{"formula": "the gas-phase dissociative ionization e⁻ + Ge(NMe2) → Ge⁺ + NMe2 + 2 e⁻", "xc": "B2GP-PLYP-D3(BJ)//ωB97X-D3(BJ)", "remark": "not checked against measurements", "thermochemical threshold energy at 0 K [eV]": 10.99}
{"formula": "gaseous Ru(EtCp)2", "case": "10 Pa in 100 Pa of N2", "xc": "unimolecular rate theory on ωB97M(2)//PBE0-D3(BJ)", "remark": "the same calculation in ωB97M-V missed its lab check on main-group rates", "log10 of an upper bound on the total one-step unimolecular decomposition rate in s⁻¹ (100 °C)": -28.8, "log10 of an upper bound on the total one-step unimolecular decomposition rate in s⁻¹ (200 °C)": -18.6, "log10 of an upper bound on the total one-step unimolecular decomposition rate in s⁻¹ (300 °C)": -11.9, "log10 of an upper bound on the total one-step unimolecular decomposition rate in s⁻¹ (400 °C)": -7.2, "temperature at which an upper bound on the total one-step unimolecular decomposition rate reaches 0.01 s⁻¹ [°C]": 560}
{"formula": "diamond (carbon)", "case": "Mn interstitial defect, in the growth that favours it most, with chemical potentials relative to the elements of -0.31 eV for Mn", "xc": "r2SCAN with HSE06 band edges", "remark": "a lower state may be missing; not checked against measurements", "formation energy with Fermi level at valence band top (charge +1) [eV]": 13.35, "formation energy with Fermi level at valence band top (charge 0) [eV]": 15.27, "formation energy with Fermi level at valence band top (charge -1) [eV]": 18.76, "formation energy with Fermi level at valence band top (charge -2) [eV]": 23.90, "formation energy with Fermi level in mid gap [eV]": 15.27}
{"formula": "oxygen vacancy after H addition in the near-interface region of Al2O3 (amorphous) on In2O3(001) (bixbyite)", "case": "5.2 Å into the amorphous Al2O3 from interface 1", "xc": "TASK", "remark": "one site in one model; shallow levels aren't counted; the passivant doesn't stay bonded at the defect; includes a wider rearrangement of the stack", "stable charge across the gap of bixbyite In2O3 [e]": 3}
{"formula": "clean Si(100)-p(2×2) with buckled dimers", "case": "C atom (in C4H13N2Si; bonded to 3 H and N; C-N 1.45 Å) of reacted SiH(NMe2)3 (split into C4H13N2Si (on Si) and C2H6N (on Si)), coverage 0.85 per nm²", "xc": "PBEsol ΔSCF on r2SCAN+rVV10 geometries", "remark": "not checked against measurements; other products may be lower", "core-level C 1s binding-energy shift (relative to C bonded to 3 H and N in gaseous SiH(NMe2)3) [eV]": -0.28}
{"formula": "AgMo6Se8 Chevrel phase", "case": "r2SCAN structure", "xc": "r²SCAN", "product ρλ of resistivity and mean free path (constant mean free path, along a) [×10⁻¹⁶ Ω m²]": 39.3, "product ρλ of resistivity and mean free path (constant mean free path, along c) [×10⁻¹⁶ Ω m²]": 37.7, "product ρλ of resistivity and mean free path (constant mean free path, from the conductivity's mean over directions) [×10⁻¹⁶ Ω m²]": 38.8}
{"formula": "amorphous InGaZnO4", "case": "O atom (bonded to 2 In and 1 Ga; 2.85 Å from the defect) at an O vacancy holding two H (charge +2; as one H on metal and a hydroxyl; the missing O was bonded to 2 Ga and 1 Zn; nearest metals Ga at 1.8 Å, Ga at 1.9 Å, Zn at 2.5 Å, Zn at 3.9 Å and Ga at 3.9 Å)", "xc": "r²SCAN", "remark": "not checked against measurements; a learned potential made the glass; without the cell's charged background, about 0.2 eV higher per unit of positive charge; with the core hole its sign may differ", "initial-state O 1s binding-energy shift (relative to its element's mean in the defect-free film) [eV]": 0.13, "initial-state O 1s binding-energy shift (relative to the same atom without the defect) [eV]": 0.25}
{"formula": "two-atom system of uncharged Ca and Cd in free space", "case": "lowest electronic state found, the interaction energy over the bare nuclei's repulsion", "xc": "scalar-relativistic r2SCAN", "remark": "not checked against measurements", "screening function (0.6 Å apart)": 0.0426, "screening function (0.7 Å apart)": 0.0287, "screening function (0.8 Å apart)": 0.0196, "screening function (0.9 Å apart)": 0.0138, "screening function (1 Å apart)": 0.0100, "screening function (1.1 Å apart)": 0.00741}
{"formula": "perovskite-structured PbTiO3", "case": "(001) film at -1% biaxial strain, space group Cm, pseudocubic axes a ≤ b, single domain at 0 K and fixed strain", "xc": "GGA-PBEsol", "remark": "the same calculation in r2SCAN+rVV10 missed its lab check; functionals give different space groups; the field probably drives it into or near another form; the cell is polar, so this may be a frozen ferroelectric's response", "permittivity between fields of ±1 MV/cm (normal to the film)": 206, "polarization induced by 1 MV/cm (normal to the film, in the stiffer sense) [μC/cm²]": 12.78, "energy density stored at 1 MV/cm (normal to the film, in the stiffer sense) [J/cm³]": 5.96}
{"formula": "SiO2 film on the Si(001) substrate in model 3", "case": "Si atom (bonded to 3 O at 1.61 to 1.64 Å and 1 Si at 2.40 Å; 1.2 Å from the defect's centre; 3.3 Å into the amorphous SiO2 from the interface) at an O vacancy (charge 0; 2.7 Å into the amorphous SiO2 from the interface) in a stack", "xc": "PBEsol ΔSCF on HSE06 geometries", "remark": "atoms' shifts narrowly missed their lab check; one small model of the interface; the frozen core made Si's shifts 12% too large in test molecules", "core-level Si 2p binding-energy shift (relative to the same atom without the defect) [eV]": -0.69, "initial-state part of the Si 2p shift (relative to the same atom without the defect) [eV]": -0.13, "final-state (screening) part of the Si 2p shift (relative to the same atom without the defect) [eV]": -0.56}
{"formula": "aqueous cleavage of the Si-O bond of SiH3-OSiH3 (a cluster model of hydrogen silsesquioxane) by water (helped by H3PO4)", "case": "3 further explicit waters, etchant at 1 mol/L, direct path with no adduct", "xc": "PBE0-D3(BJ)/SMD//B3LYP-D4", "remark": "this method missed its lab check", "Gibbs energy barrier at 25 °C (largest rise from the reactants or any minimum reached first) [kJ/mol]": 70.1, "log10 of the Eyring rate per bond in s⁻¹ (25 °C, 1 mol/L of etchant)": 0.5}
{"formula": "AlMe2F adsorbed on bare Cu(111)", "case": "coverage 1.14 per nm², intact", "xc": "r2SCAN+rVV10", "shortest bond from adsorbate Al to surface Cu [Å]": 2.67, "shortest bond from adsorbate F to surface Cu [Å]": 2.17, "largest change in Al-F bond length on adsorption [Å]": 0.072, "largest change in Al-C bond length on adsorption [Å]": 0.033}